Computed values

Formula; Space group; System; Theory; Result
In2 N4 Sn1 Zn1; Pmn2₁; -; r2SCAN; "density ρ 6.72 g/cc; crystal binding energy relative to isolated atoms 3.67 eV atom⁻¹"
orthorhombic caesium tetraiodocadmate; Pnma; spin-paired calculation; r²SCAN+rVV10; "density ρ 4.38 g/cc; crystal binding energy relative to isolated atoms 2.59 eV atom⁻¹"
C6 Li1; P6̄m2; -; r2SCAN; "density ρ 2.33 g/cc; formation energy with respect to competing phases 101 meV per atom; crystal binding energy relative to isolated atoms 6.68 eV atom⁻¹; DOS(E_F) 0.14 per eV per atom"
In3 O4; Fd3̄m; -; r²SCAN+rVV10; "density ρ 6.89 g/cc; formation energy with respect to competing phases 118 meV per atom; crystal binding energy relative to isolated atoms 4.46 eV atom⁻¹; DOS(E_F) 0.17 per eV per atom"